Calculated properties

PBEsol on HSE06 geometries predicts that the Pd_C defect in cubic C (carbon) (space group Fd-3m, cubic) (charge 0, spin 1, about C3v symmetry, nucleus: C with 4 C at 1.51 to 1.56 Å and 1 Pd at 2.49 Å, 2.49 Å from the atom with the most spin, mean of 3 alike) has an A_iso(¹³C) of -4.49 MHz, a dipolar ¹³C hyperfine coupling constant T (A∥ = a_iso + 2T) of 0.40 MHz and a Voronoi spin population of the atom of 0.001 electrons.

r2SCAN on HSE06 geometries gives a vanadium substitutional on Si paired with a B substitutional on Si in 4H-carborundum (4H polytype, charge -1, spin 1/2, on the hexagonal site of Si and the quasi-cubic site of Si, about C1 symmetry, nucleus: C with 1 B at 1.73 Å, 2 Si at 1.87 to 1.88 Å and 1 V at 1.95 Å, 1.95 Å from the atom with the most spin) (remark: in a test radical the isotropic part was over 25% off the all-electron value) an A_iso(¹³C) of -17.3 MHz and a dipolar ¹³C hyperfine coupling constant T (A∥ = a_iso + 2T) of 1.61 MHz.